DFT results

Within r2SCAN, the (100) facet of orthorhombic Hf2AlSi2 [Immm] (9.6 Å thick) is found to have an average DOS within approximately ±0.2 eV of the Fermi level of 0.457 states/eV per atom.